{"compound": "Ca2RhSi", "space_group": "No. 38", "method": "LAK", "density of states within about 0.2 eV of the Fermi energy [states/eV per atom]": 0.463, "average band velocity magnitude at EF [10⁵ m/s]": 4.354}
{"compound": "MgHg2Zn3O6", "space_group": "P3m1", "method": "r2SCANh", "computed band-gap energy [eV]": 0.58}
{"compound": "B3GaP4", "space_group": "No. 156", "method": "MACE-MPA-0 (machine-learned potential)", "G_Hill [GPa]": 66.48, "Hill-averaged Young's modulus [GPa]": 169.6, "stiffness matrix element C11 [GPa]": 194.8, "stiffness matrix element C12 [GPa]": 71.71, "stiffness matrix element C13 [GPa]": 78.71, "stiffness matrix element C33 [GPa]": 314.5}
{"compound": "In3Al3GaSbAs6", "space_group": "No. 8", "method": "r²SCAN", "harmonic mean of the directional hole effective masses [mₑ]": 0.315, "ω_max(Γ) of the simulation cell [cm⁻¹]": 349.0, "excess enthalpy over a mechanical mixture of Cm In3Ga4SbAs6 and Cm In3Al4SbAs6 [meV atom⁻¹]": -3.061}
{"compound": "TiV2Co6Sn3", "space_group": "No. 71", "system": "pressure: 8 GPa", "method": "PBEsol", "magnetic moment per atom [μ_B/atom]": 0.63}
{"compound": "AlSbSe3", "space_group": "No. 12", "method": "rVV10", "density [g cm⁻³]": 4.464, "average nearest-neighbour interatomic distance [Å]": 2.545, "unit-cell edge length a [Å]": 17.89, "b-axis length [Å]": 3.678, "cell parameter along the c axis [Å]": 10.02, "lattice angle β of the conventional cell [degrees]": 119.5}
{"compound": "B4NPAs2", "space_group": "No. 115", "method": "WC", "remark": "doubtful: it includes the strain energy of another functional's geometry", "formation energy per atom [eV per atom]": -0.03}
{"compound": "Co3PtMn4", "space_group": "Im-3m", "method": "LDA", "V/N [Å³/atom]": 11.7}
{"compound": "InGa2Al2N5", "space_group": "R3m", "method": "TM", "computed Eg (direct) [eV]": 0.837}
{"compound": "CuSnSb", "space_group": "Pmn21", "method": "r²SCAN", "density of states within about 0.2 eV of the Fermi energy [states/eV per atom]": 0.384, "Drude plasma energy ħω_p averaged over directions [eV]": 5.958, "mean ρ0 × λ over crystal directions [10⁻¹⁶ Ω m²]": 12.98}
{"compound": "Hf4S3Se3Te2", "space_group": "P3m1", "method": "r2SCAN+rVV10", "stiffness matrix element C33 [GPa]": 34.48, "stiffness matrix element C44 [GPa]": 7.46, "Poisson's ratio νH in the Hill approximation": 0.243}
{"compound": "Al3PAsSb", "space_group": "C2221", "method": "BEEF-vdW", "computed band-gap energy [eV]": 1.43}